Calculated properties

MgBe$_{2}$P$_{2}$ in P$\bar{3}$m1, #164 by r2SCANh → calculated band gap 1.52 eV
TlAlTe2 in I4/mcm by HSE06 hybrid DFT → calculated band gap 1.01 eV
ThTiSiO$_{6}$ in Cm, #8 by HSE06 hybrid DFT → calculated band gap 4.78 eV
Li2GaBO4 in I-4 by HSE06 hybrid DFT → calculated band gap 6.58 eV
AgI$_{2}$ in R$\bar{3}$m, #166 by r2SCAN+rVV10 → calculated band gap 0.38 eV
Sr$_{2}$RuH$_{6}$ in Fm$\bar{3}$m, #225 by HSE06 hybrid DFT → calculated band gap 3.64 eV
ordered K$_{0.5}$Li$_{0.5}$ScSe$_{2}$ in R$\bar{3}$m, #166 by r2SCAN+rVV10 → calculated band gap 1.57 eV
CsAg$_{2}$PS$_{4}$ in I$\bar{4}$2m, #121 by HSE06 hybrid DFT → calculated band gap 2.32 eV
CuB9N9I in P-6, hexagonal by HSE06 hybrid DFT → calculated band gap 3.04 eV
Cs2MgPuO6 in I4/mmm by HSE06 hybrid DFT → calculated band gap 0.00 eV
Rb$_{2}$Au$_{3}$Tl in Pmma, #51 by HSEsol → calculated band gap 0.00 eV
Hg3Rh2S6 in C2/m by HSE06 hybrid DFT → calculated band gap 1.28 eV
ordered Rb$_{0.5}$Li$_{0.5}$SbO$_{3}$ in R$\bar{3}$, #148 by r2SCAN+rVV10 → calculated band gap 2.89 eV
half-Heusler CaAuBi by HSE06 hybrid DFT → calculated band gap 0.00 eV
I-Cu$_{2}$WSe$_{4}$ by HSEsol → calculated band gap 2.03 eV
Rb$_{3}$Pd$_{2}$Sc$_{3}$Se$_{10}$ in C2/m, #12, no spin by r2SCAN+rVV10 → calculated band gap 0.35 eV